First-principles data

compound & symmetry & functional & result \\
\hline
ordered Cd0.2Zn0.8S0.2Se0.8 & R3m & PBEsol & computed lowest direct bandgap 0.777 eV \\
Ag2ZnSiS2Se2 & C2 & TASK & average electron effective mass 0.23 m₀ \\